compound	symmetry	case	functional	result
Zn2FeScO5	P63/mmc, no. 194	-	r2SCAN+U	density 4.87 g/cm^3; energy relative to competing phases 160 meV/atom
Na3CdBiO	Cmcm, no. 63	(130) facet	r2SCAN+rVV10	surface energy per unit area 0.46 J/m²
PaCo2	I41/amd, no. 141	(112) facet	r2SCAN	surface energy per unit area 1.14 J/m²
WFe2Zn	Fm-3m, no. 225	-	r2SCAN	bulk modulus B0 181 GPa